r²SCAN predicts that the 12 O atoms (those within 4 Å of the defect) at an O vacancy (charge +2; the missing O was bonded to 3 In; nearest metals In at 2.2 Å, In at 2.3 Å, In at 2.6 Å, Ga at 3.3 Å and Zn at 3.7 Å) in low-density non-crystalline InGaZnO4 (mass density 4.75 g/cm³) (remark: not checked against measurements; a learned potential made the glass; includes a lasting rearrangement of the glass; without the cell's charged background, about 0.2 eV higher per unit of positive charge) has a mean O 1s ΔBE (initial state, same atoms, defective minus defect-free) of 0.32 eV.